Simulation summary

We ran transition-state theory on HSE06-D3(BJ)//r2SCAN+rVV10 on the reaction [C2H3O2]* + Mo(PhEt)2 → [C2H3O2]Mo(PhEt)* + PhEt (Mo(PhEt)2 = bis(ethylbenzene)molybdenum) at a full inhibitor layer of acetic acid (bound by AcOH + NH2* → C2H3O2* + NH3; 4.3 per nm²), less one molecule per cell, on amorphous Si3N4 with 4.3 NH2 and 4.3 NH per 100 Å² of surface (lateral cell area 1.16 nm², under 10 Pa of gas) (remark: not checked against measurements; from a constrained structure, not a true saddle; its edge-sharing tetrahedra may be unusually reactive; one patch of a glass that a learned potential made; the constraint may raise the top; the slab has a lower form; with estimated vibrations) and found that its log10 of the net rate per site in s⁻¹, ignoring competing reactions (150 °C) is -16.1, its log10 of the net rate per site in s⁻¹, ignoring competing reactions (250 °C) is -13.6 and its log10 of the net rate per site in s⁻¹, ignoring competing reactions (350 °C) is -11.9. When the surface reaction BH2OCH(CH2N(CH3)2)(CH3)(ads) → dmap(ads) + BH2(ads) on Ni(111) (dmap: 1-dimethylamino-2-propoxide) is calculated with r2SCAN+rVV10//rev-vdW-DF2 (remark: the same calculation in rev-vdW-DF2 missed its lab check), the activation barrier from the adsorbed reactant is 0.89 eV and the energy of the transition state relative to the gas-phase reactant is -1.19 eV. We ran r2SCAN with spin–orbit coupling + Boltzmann transport with a constant relaxation time on BaPd2As2 (P4/mmm) (r2SCAN structure) (remark: the same calculation in r2SCAN missed its lab check on Hall coefficients for a constant mean free path) and found that its ordinary weak-field Hall coefficient at 295 K (negative if electron-like) (field along a) is 2.50 ×10⁻¹⁰ m³/C, its ordinary weak-field Hall coefficient at 295 K (negative if electron-like) (field along c) is -0.437 ×10⁻¹⁰ m³/C and its ordinary weak-field Hall coefficient at 295 K (negative if electron-like) (averaged over directions) is 1.52 ×10⁻¹⁰ m³/C. When the reaction O-H* + Hf(NEtMe)4 → O-Hf(NEtMe)3* + HNEtMe (first ligand exchange) on La2O3 (0001) (hexagonal, hydroxylated, 10.0 OH/nm²) (slab model with a 1.20 nm² lateral cell) is calculated with ωB97M-V//r2SCAN+rVV10 (remark: r2SCAN+rVV10 missed its lab check on barriers), the overall barrier (largest rise from any state to a later one, desorption included) is 0.41 eV. When an O atom (bonded to 3 Ga; 3.54 Å from the defect) at interstitial H (charge +1; as a hydroxyl; nearest metals Ga at 2.3 Å, Ga at 2.6 Å, Ga at 2.6 Å, Ga at 2.7 Å and Ga at 2.9 Å) in indium gallium oxide (amorphous, 1 In per 5 Ga) is calculated with r2SCAN (remark: not checked against measurements; a learned potential made the glass; without the cell's charged background, about 0.2 eV higher per unit of positive charge; with the core hole its sign may differ), the initial-state O 1s binding-energy shift (relative to its element's mean in the defect-free film) is 0.50 eV and the initial-state O 1s binding-energy shift (relative to the same atom without the defect) is 0.58 eV. When boron interstitial migration in rock-salt ZrN (Fm-3m, #225) (path: the lowest for long-range travel) is calculated with PBEsol (remark: a rival form or path lies close; not checked against measurements), the migration volume (positive if pressure raises the barrier) is -0.5 Å³, the slope of the migration barrier with tensile biaxial strain in the (001) plane (minimum over orientations) is -61 meV/%, the slope of the migration barrier with tensile biaxial strain in the (001) plane (maximum over orientations) is 164 meV/%, the slope of the migration barrier with tensile strain under uniaxial stress along [100] (minimum over orientations) is -120 meV/% and the slope of the migration barrier with tensile strain under uniaxial stress along [100] (maximum over orientations) is 69 meV/%. When the etch step CHF3(g) → CHF2 (on 1 Cu) + F (on 3 Cu) (CHF3 breaking its C-F bond) on Cu(100) at zero adsorbate coverage (periodic surface cell, 1.01 nm² in area) is calculated with r2SCAN+rVV10, the F-C distance at the transition state (a bond that the reaction breaks) is 2.10 Å and the lower bound on the transition state's imaginary frequency is 315 cm-1. We ran optB86b-vdW on AbA/BcB/CaC/AcA-stacked 4-layer MoS2 (stacking written from the bottom layer up, anion sites capitalized) (remark: not checked against measurements) and found that its spacing between the facing atomic planes of layers 1 and 2 (from the bottom) is 3.036 Å, its spacing between the facing atomic planes of layers 2 and 3 (from the bottom) is 3.035 Å and its spacing between the facing atomic planes of layers 3 and 4 (from the bottom) is 3.059 Å.